Computed values

When an S atom (bonded to 2 C, and to Ni of the surface) of intact adsorbed thiophene on clean NiAl(110) surface (adsorption density 1.08 nm⁻²) is calculated with r2SCAN ΔSCF on r2SCAN+rVV10 geometries (remark: not checked against measurements), the core-level S 2p3/2 binding-energy shift (relative to S bonded to 2 C in gaseous thiophene, after adding the adsorbate-free surface's work function) is -1.90 eV, the initial-state part of the S 2p3/2 shift (relative to S bonded to 2 C in gaseous thiophene, after adding the adsorbate-free surface's work function) is 1.13 eV and the final-state (screening) part of the S 2p3/2 shift (relative to S bonded to 2 C in gaseous thiophene, after adding the adsorbate-free surface's work function) is -3.03 eV. We ran PBEsol ΔSCF on r2SCAN+rVV10 geometries on an S atom (in C2H5S; bonded to C, and to 2 Cu of the surface) of the adsorbed product of the step EtSH → SEt* + H* (EtSH dissociates at a bond to H) on bare Cu(111) (coverage 1.14 per nm²) (remark: not checked against measurements; the product may have lower forms) and found that its core-level S 2p3/2 binding-energy shift (relative to S bonded to H and C in gaseous EtSH, after adding the adsorbate-free surface's work function) is -2.52 eV. When an S atom (in a molecule with no bond to the surface; bonded to H and C; accepting an H bond from O) of intact adsorbed BuSH on α-cristobalite SiO2(101) with 4.9 single silanols per nm² (coverage 0.61 per nm²) is calculated with PBEsol ΔSCF on r2SCAN+rVV10 geometries (remark: not checked against measurements), the core-level S 2p3/2 binding-energy shift (relative to S bonded to H and C in gaseous BuSH) is -0.08 eV. We ran PBEsol ΔSCF on r2SCAN+rVV10 geometries on an S atom (in CH3O3S, which has no bond to the surface; bonded to 3 O and C; accepting an H bond from O) of reacted MeSO3H (split into CH3O3S (with no bond to the surface) and H (on O)) on TiN(111) covered by 2/3 ML O + 1/3 ML OH, both on the N sites that continue the bulk lattice (adsorption density 1.08 nm⁻²) (remark: not checked against measurements; an idealized termination; other products may be lower; the hole is probably overscreened in this small cell) and found that its core-level S 2p3/2 binding-energy shift (relative to S bonded to 3 O and C in gaseous MeSO3H, after adding the adsorbate-free surface's work function) is -2.82 eV.